First-principles data

Formula	Case	Method	Remark	Minimum energy thermochemically required for the reaction at 0 K [eV]
gas-phase dissociative ionization e⁻ + Ir(Me-amd)2 → Ir(Me-amd)⁺ + Me-amd + 2 e⁻	Me-amd: N,N'-dimethylacetamidinato	r2SCAN-D4//ωB97X-D3(BJ)	not checked against measurements	10.92
gas-phase dissociative ionization e⁻ + OsCp → Os⁺ + Cp + 2 e⁻	-	ωB97M-V//ωB97X-D3(BJ)	not checked against measurements; a structure keeps a stray imaginary mode	11.59
polar dissociation of an isolated CH3CO molecule to CO⁺ and CH3⁻ by electron impact	parent molecule: acetyl radical	CCSD(T)//ωB97X-D3(BJ)	not checked against measurements	14.31
gas-phase dissociative ionization e⁻ + BEtCl → BCl⁺ + C2H5 + 2 e⁻	-	ωB97M-V//ωB97X-D3(BJ)	not checked against measurements	12.47
gas-phase dissociative ionization e⁻ + YH(vinyl)2 → YH(vinyl)⁺ + C2H3 + 2 e⁻	-	r2SCAN-D4//ωB97X-D3(BJ)	not checked against measurements	9.00
gas-phase dissociative ionization e⁻ + IrCp(CO)(PF3) → IrCp(PF3)⁺ + CO + 2 e⁻	-	PBE0-D3(BJ)//ωB97X-D3(BJ)	not checked against measurements	10.09
the gas-phase dissociative electron attachment e⁻ + C4H2 → C2H⁻ + C2H	parent molecule: butadiyne	B2GP-PLYP-D3(BJ)//ωB97X-D3(BJ)	not checked against measurements	4.21
gas-phase ion-pair formation e⁻ + c-C5H10 → C5H9⁺ (SMILES [CH]1CCCC1) + H⁻ + e⁻	parent molecule: cyclopentane	PBE0-D3(BJ)//ωB97X-D3(BJ)	not checked against measurements	10.42
the gas-phase dissociative ionization e⁻ + W(OH) → W⁺ + OH + 2 e⁻	-	B2GP-PLYP-D3(BJ)//ωB97X-D3(BJ)	not checked against measurements; a ground state's spin is unsure	12.16
gas-phase dissociative ionization e⁻ + Se(SiMe3)2 → Se(SiMe3)⁺ + SiMe3 + 2 e⁻	-	ωB97M-V//ωB97X-D3(BJ)	not checked against measurements	12.01
gas-phase ion-pair formation e⁻ + TaCl3(OiPr) → TaCl2(OiPr)⁺ + Cl⁻ + e⁻	-	r2SCAN-D4//ωB97X-D3(BJ)	not checked against measurements	7.44
gas-phase electron-impact dissociative ionization GaHBr + e⁻ → H⁺ + GaBr + 2e⁻	-	PBE0-D3(BJ)//ωB97X-D3(BJ)	not checked against measurements	14.63
gas-phase dissociative ionization e⁻ + LaH(OMe)2 → LaH(OMe) + OCH3⁺ (rearranged) + 2 e⁻	-	r2SCAN-D4//ωB97X-D3(BJ)	not checked against measurements	11.96
gas-phase electron-impact dissociative ionization SbOF2 + e⁻ → O⁺ + SbF2 + 2e⁻	-	ωB97M-V//ωB97X-D3(BJ)	not checked against measurements	16.95
the gas-phase dissociative electron attachment e⁻ + HfCpH3 → HfH3⁻ + Cp	-	PBE0-D3(BJ)//ωB97X-D3(BJ)	not checked against measurements; a ground state's spin is unsure	4.36
reaction GeClI(g) + e⁻ → GeCl⁻(g) + I(g)	-	r2SCAN-D4//ωB97X-D3(BJ)	not checked against measurements	1.44
gas-phase EI fragmentation pathway CoCl2(PH3) + e⁻ → [CoCl2]⁺ + PH3 + 2e⁻	-	B2GP-PLYP-D3(BJ)//ωB97X-D3(BJ)	not checked against measurements	11.32
the gas-phase dissociative ionization e⁻ + CoH(CO) → CoH⁺ + CO + 2 e⁻	-	PBE0-D3(BJ)//ωB97X-D3(BJ)	not checked against measurements	9.53
gas-phase dissociative ionization e⁻ + MgCpH → MgCp + H⁺ + 2 e⁻	-	PBE0-D3(BJ)//ωB97X-D3(BJ)	not checked against measurements	16.48
the gas-phase dissociative ionization e⁻ + OsH4 → OsH3⁺ + H + 2 e⁻	-	B2GP-PLYP-D3(BJ)//ωB97X-D3(BJ)	not checked against measurements	11.34
gas-phase electron-impact dissociative ionization e + HfCl3I → HfCl3⁺ + I + 2e	-	B2GP-PLYP-D3(BJ)//ωB97X-D3(BJ)	not checked against measurements	11.59
gas-phase reaction e + GeF(OH) → OH⁺ + GeF + 2e	-	B2GP-PLYP-D3(BJ)//ωB97X-D3(BJ)	not checked against measurements	17.55
gas-phase electron-impact dissociative ionization CCl2Br + e⁻ → Br⁺ + CCl2 + 2e⁻	-	PBE0-D3(BJ)//ωB97X-D3(BJ)	not checked against measurements	14.21
gas-phase dissociative electron attachment e⁻ + SiMe2Br → SiMe2⁻ + Br	-	r2SCAN-D4//ωB97X-D3(BJ)	not checked against measurements	2.79
the gas-phase ion-pair formation e⁻ + Mo(NH3) → Mo⁻ + NH3⁺ + e⁻	-	r2SCAN-D4//ωB97X-D3(BJ)	not checked against measurements; a ground state's spin is unsure	9.83
the gas-phase dissociative ionization e⁻ + HNiPr2 → CH3CHNHCH(CH3)2 + CH3⁺ + 2 e⁻	parent molecule: diisopropylamine	PBE0-D3(BJ)//ωB97X-D3(BJ)	-	13.24
gas-phase dissociative ionization e⁻ + Hf(MeCp)(NMe2)2 → Hf(NMe2)2 + MeCp⁺ + 2 e⁻	-	r2SCAN-D4//ωB97X-D3(BJ)	not checked against measurements; a ground state's spin is unsure	12.15
gas-phase reaction e + Mo(PF3)5 → PF3⁺ + Mo(PF3)4 + 2e	-	B2GP-PLYP-D3(BJ)//ωB97X-D3(BJ)	not checked against measurements	13.09
gas-phase dissociative ionization e⁻ + SiMe2(tBu) → SiMe2⁺ + tBu + 2 e⁻	-	PBE0-D3(BJ)//ωB97X-D3(BJ)	not checked against measurements	9.89
polar dissociation of an isolated RhClBr2 molecule to RhClBr⁺ and Br⁻ by electron impact	-	r2SCAN-D4//ωB97X-D3(BJ)	not checked against measurements; a ground state's spin is unsure	8.24
gas-phase ion-pair formation e⁻ + dmamp → (CH3)2NCH2C(O)CH3⁺ + CH3⁻ + e⁻	parent molecule: 1-dimethylamino-2-methyl-2-propoxyl radical	B2GP-PLYP-D3(BJ)//ωB97X-D3(BJ)	not checked against measurements	7.66
gas-phase dissociative ionization e⁻ + V(NMe2) → V⁺ + NMe2 + 2 e⁻	-	CCSD(T)//ωB97X-D3(BJ)	not checked against measurements	9.84